DFT results

HSEsol run on GeSiC2 in R3m finished: calculated maximum gap around the Fermi energy = 1.068 eV, calculated E_LUMO − E_HOMO = 1.068 eV
DFT (PBEsol) run on Fe5 Pd4 Pt1 in P4/mmm, (1 0 1) surface plane, 10.6 Å film finished: net spin moment = 1.66 μB/atom